Computed values

Our DFT code (r2SCAN) gives GaAs–20% GaP solid solution with 10^19.9 cm⁻³ Be doping, grown at 1000 °C (anion share 0.53) a log₁₀(p/cm⁻³) of 19.87 and a dopant supersaturation of -0.504 eV.
DFT-PBE gives CsCaAl5Ge3(001) (space group P4mm, No. 99) a surface formation energy of 0.18 J m-2.
DFT-PBEsol gives Ba3Nb8O13 (space group I4/mmm) (compare: mixture) a volume calculated with the PBEsol functional of 13.59 Å^3/atom and a PBEsol formation energy of -2.545 eV/atom.
DFT-r2SCAN predicts that Li3Bi5I12 (space group R3, No. 146) has a mass per unit volume of 5.12 g cm⁻³, a signed distance to the hull of all other phases (positive above) of 36 meV/atom and an E_coh per atom of 2.26 eV/atom.
DFT-r2SCAN predicts that the (331) surface of Heusler Pd2ZrAl (space group Fm-3m) has an E_vac − EF of 4.18 eV.
r2SCAN+rVV10 predicts that thallium magnesium trichloride (space group Pnma, No. 62) has a formation energy per atom of -1.84 eV/atom.
DFT-r2SCAN predicts that Hf5GaGe3 (space group P63/mcm, No. 193) has a mass per unit volume of 11.91 g cm⁻³, a signed distance to the hull of all other phases (positive above) of 52 meV/atom, an E_coh per atom of 5.82 eV/atom and a total density of states (TDOS) at EF of 0.54 per eV per atom.
VASP (PBEsol) predicts that MoTe2 doped to 10^20.7 cm⁻³ with niobium, grown at 425 °C in 10^0 bar of hydrogen with the anion chemical potential a fraction 0.3 of the way from the anion-poor to the anion-rich limit, and subsequently annealed at 425 °C (remark: a lower limit) has a decimal logarithm of the solubility in atoms per cubic centimetre of 21.50.
DFT-r2SCAN gives NiIn2 (space group R-3m, No. 166) a formation energy per atom of -0.16 eV/atom.
DFT-r2SCAN gives Hf5Sn3H8 (space group P4/mmm, No. 123) a mean atomic volume of 13.0 Å^3/atom.
DFT-r2SCAN gives silver(I) selenate (space group Fddd, No. 70) an elongation of the Wulff shape of 1, a flatness of the Wulff construction of 1.16, an area fraction of the dominant facet family in the Wulff shape of 55 %, an average surface energy γ_avg of the Wulff particle of 0.32 J m-2, a formation energy of a 5 nm nanoparticle of -0.502 eV/atom and a particle sphericity from the Wulff construction of 0.93.
HSE06 momentum matrix elements and transition energies predicts that the C impurity in Ga32In4N36 has a coefficient of radiative electron capture of 0.615 10⁻¹³ cm³/s.
DFT-r2SCAN predicts that Th4C3N(100) (space group Pm-3m, No. 221) has a surface formation energy of 0.91 J m-2.
DFT-HSE06 predicts that CsAlO2 (space group Fd-3m) has a calculated lowest direct bandgap of 6.15 eV.
Our DFT code (PBE) predicts that the type-A CoSi2/Si interface with Ir first, 1/3 ML B in plane 2 and a doping concentration of 3 × 10²⁰ cm⁻³ has an ideal work of adhesion of 2.27 J m-2, a depth at which the Fermi level lies in the slab's own bands of 0.00 eV and a log10 of ρc for the p-type contact of -8.81 Ω cm².
DFT-PBEsol gives Ir7Al (space group Fm-3m, No. 225) a mass per unit volume of 20.40 g cm⁻³ and a total density of states (TDOS) at EF of 0.71 per eV per atom.
Our DFT code (PBEsol) gives HfO2: polar orthorhombic HfO2 with 1 N and 3 H added, and 1 O removed, in charge state −1, structure b39e99 an energy change from the start of -0.99 eV.
DFT-PBE gives CsPt5 (space group P6/mmm, No. 191) a calculated VBM–CBM gap of 0.00 eV.
DFT-PBE predicts that SrNb2CN2(0001) (space group P-3m1, No. 164) has an E_vac − EF of 2.86 eV.
DFT-r2SCAN gives Ba3NiCu2(010) (space group Cmcm, No. 63) (nonmagnetic calculation) an E_vac − EF of 2.22 eV.
r2SCAN with spin-orbit coupling gives TlAlF6 (space group R-3, No. 148) an energy gap from the r2SCAN meta-GGA with spin-orbit interaction of 3.96 eV.
DFT-PBE predicts that Pt5In12 (space group Cmmm, No. 65) has a formation energy per atom of -0.40 eV/atom.
r2SCAN energies of spin-polarised determinants predicts that VV⁰ in 3C-SiC with back Sn at (−2, −1.1, −2)% strain has a singlet–triplet gap (ES − ET) of 0.16 eV.
r2SCAN+rVV10 gives Cu3PSe2S2 (space group Pmn21, No. 31) a formation energy per atom of -0.27 eV/atom.